Simulation summary

Q: What does PBEsol give for Cs2LiVO4 [Cmc21]?
A: The electron effective mass is 3.68 m_e.

Task: estimate the LDA result for GeScSb3Te7 [P3m1, trigonal] (remark: doubtful: the gap is so narrow that the bands may be inverted).
Answer: electron effective mass 0.17 m_e